Simulation summary

Q: What does DFT (r2SCAN) give for Fe6CoPd3Ni2 (No. 99)?
A: The unit-cell edge length a is 2.682 Å and the c-axis length is 20.94 Å.